Calculated properties

According to PBEsol, a Zr2ZnSi(010) slab [#38] (film 9.5 angstroms in thickness) has a density of states within about 0.2 eV of the Fermi level of 0.871 states/eV per atom.
According to HSE06, an ordered In0.8Al0.2P(100) slab [#119] (film 6.1 angstroms in thickness) has an ionization potential of 5.67 eV.
At the HSE06 level, a Pt2Ni3Al5(110) slab [#10] (film 10.9 angstroms in thickness) shows a calculated band gap of 0.00 eV.
At the HSE06 level, Y substituting for Sn (site 1 of 2) in SnS2 [#166] (1/12 substitution) (remark: doubtful) shows a net spin moment of the cell of 0.248 μB and a largest spin moment on one atom of 0.025 μB.
At the HSE06 level, an ordered CuIn0.5Al0.5SSe(100) slab [#5] (film 8.3 angstroms in thickness) shows a calculated smallest direct gap of 2.244 eV.
According to TM, the neutral La self-interstitial in Ca6LaTe8 [#139] (supercell size: 30 atoms, reference: pure elements) (remark: doubtful: it includes the strain energy of another functional's geometry) has a formation energy of -4.81 eV.
At the HSE06 level, a neutral Ti monovacancy in TiW2Al5 [#123] (simulation box of 32 atoms) shows a density of states within about 0.4 eV of the Fermi level of 0.366 states/eV per atom.
At the HSE06 level, a (110) slab of Ti3WRu2 (approx. thickness 9 Å, Ir instead of the outermost Ru) shows a calculated band gap of 0.00 eV.
According to PBEsol, Te substituting for Cl in KO2Cl [#63] (1/8 substitution) has a net spin moment of the cell of 1 μB.
According to r2SCAN+rVV10, a ZrNb2Mo2(001) slab [#63] (film 7.0 angstroms in thickness) has a density of states within about 0.2 eV of the Fermi level of 1.139 states/eV per atom.
According to PBEsol, HfNiGe [#216] has a hole mass (harmonic mean over directions) of 0.534 m_e, a shear modulus (Hill average) of 89.81 GPa, a Young's modulus (Hill average) of 226.5 GPa, an elastic constant C11 of 272.1 GPa and an elastic constant C12 of 100.6 GPa.
At the PBEsol level, a HfTa2Al2(101) slab [#127] (film 10.8 angstroms in thickness) shows a density of states within about 0.2 eV of the Fermi level of 0.729 states/eV per atom.
According to PBEsol, a Ti2Nb2CN3(110) slab [#99] (film 6.5 angstroms in thickness) has a work function of 3.11 eV.
At the r2SCAN level, Cl substituting for F (site 1 of 2) in Cd4OF6 [P42/nmc] (1 in 24) shows a substitution energy of 2.71 eV.
According to B3LYP, MgCd2Hg4Te7 [Cm] has a calculated widest gap near the Fermi level of 1.048 eV and a calculated gap between filled and empty levels of 1.048 eV.
According to SevenNet-l3i5 (machine-learned potential), a Ba2CuN2(100) slab [#139] (film 4.0 angstroms in thickness) has a surface energy of 0.41 J/m2.
At the HSE06 level, L12 NbIr3 shows a density of states within about 0.4 eV of the Fermi level of 0.253 states/eV per atom.
According to HISS, the (010) surface of MgCu2SiSe3Te [Cm] (8.2 Å film) has an electron affinity of 3.53 eV.
At the rev-vdW-DF2 level, a neutral Al-on-Ga antisite in Sc2GaAl2N5 [R-3m] (40-atom cell, from the pure elements) (remark: doubtful: it includes the strain energy of another functional's geometry) shows a formation energy of -2.51 eV.
At the SevenNet-0 (machine-learned potential) level, Fe substituting for Co (site 2 of 2) in Hf3Zr3Co4Si6 [Amm2] (1 in 12) shows a substitution energy of 0.19 eV.
At the TASK level, RbGdTe4 [#125] shows a largest spin moment on one atom of 6.800 μB.
At the HSE06 level, Ti substituting for Sr in SrWO4 [C2/c] (1 in 4) shows a calculated widest gap near the Fermi level of 3.586 eV, a calculated gap between filled and empty levels of 0.932 eV, a net spin moment of the cell of 2 μB and a largest spin moment on one atom of 1.099 μB.
According to Vashishta (force field), an InP(110) slab (film 14.5 angstroms in thickness) has a surface energy of 0.60 J/m2. In the lab, the (110) surface of InP (F-43m) shows a surface energy of 0.86 J/m² (single crystal, (110) face, indentation bend fracture).
According to HSE06, a BeTlCl3(110) slab [#12] (film 20.4 angstroms in thickness) has a calculated smallest direct gap of 5.388 eV.